Simulation summary

## 4H-carborundum, (Mg_Si–Mg_Si) defect complex, 4H polytype, charge 0, spin 2, on the hexagonal site of Si and the quasi-cubic site of Si, about C1 symmetry, nucleus: Si with 4 C at 1.82 to 1.89 Å, 1.82 Å from the atom with the most spin
PBEsol on HSE06 geometries results
remark: a state with opposed spins is lower; the ground state is unsure; the isotropic part lacks core polarization
isotropic HFCC of ²⁹Si: 6.23 MHz
b(²⁹Si) (A∥ = a + 2b): -0.62 MHz